Zr3Pt2PdZn3 intermetallic (space group P-62m, hexagonal), (10-10) surface, 12.4 Å film; DFT-PBEsol; surface energy γ: 2.17 J/m^2
Rh3CuZn2 intermetallic (space group Cmmm, orthorhombic), (010) surface, 18.9 Å film; hybrid DFT (HSE06) (remark: doubtful: it includes the strain energy of another functional's geometry); surface energy γ: 1.70 J/m^2
potassium uranate(001) surface (space group I4/mmm, tetragonal), 6.6 Å film; HSEsol (remark: doubtful: it includes the strain energy of another functional's geometry); surface energy γ: 0.20 J/m^2
LaFeSi2 (lanthanum iron silicide) (space group Cmcm, orthorhombic), (100) surface, 6.2 Å film; hybrid DFT (HSE06) (remark: doubtful: it includes the strain energy of another functional's geometry); surface energy γ: 0.87 J/m^2
CaMg5Ag2 intermetallic (space group Immm, orthorhombic), (100) surface, 5.4 Å film; DFT-PBEsol; surface energy γ: 0.79 J/m^2
TiV2C2 (titanium vanadium carbide) (space group R-3m, rhombohedral), (11-20) surface, 10.3 Å film; DFT (r2SCAN); surface energy γ: 3.47 J/m^2
SrCoGe2O6 (space group C2/c), (001) surface, 10.5 Å film; hybrid DFT (HSE06); surface energy γ: 0.88 J/m^2
Ti4Ru (space group R-3m), (10-10) surface, 6.4 Å film; PET-MAD-S 1.6 (machine-learned potential); surface energy γ: 2.52 J/m^2